| crystal | symmetry | system | functional | remark | specific surface energy [J m⁻²] |
|---|---|---|---|---|---|
| SrCaPCl | P4/mmm | (110) surface, 9.1 Å film | r2SCAN meta-GGA | - | 0.3 |
| PdAl2(1 1 1) surface | Fm-3m | film thickness 13.7 Å | DFT (PBEsol) | doubtful: it includes the strain energy of another functional's geometry | 1.2 |
| TiMoSi2(0 1 0) surface | P21/m | film thickness 8.0 Å | DFT (PBE) | doubtful: it includes the strain energy of another functional's geometry | 2.1 |
| antifluorite Rb2S | Fm-3m | (111) surface, 18.1 Å film | r2SCAN meta-GGA | - | 0.2 |
| InAlO3 | P63/mmc | (10-10) surface, 5.6 Å film | DFT-LDA | doubtful: it includes the strain energy of another functional's geometry | 1.1 |
| ordered In0.4Ga0.4Al0.2P(11-20) surface | R3m | film thickness 6.0 Å | DFT (PBE) | - | 0.7 |
| alumotantite (aluminium tantalate) | - | (0 1 0) slab, film thickness 5.7 Å | DFT (PBE) | - | 0.8 |
| delafossite LaCuO2(11-20) surface | - | film thickness 9.6 Å | DFT (PBEsol) | doubtful: it includes the strain energy of another functional's geometry | 0.8 |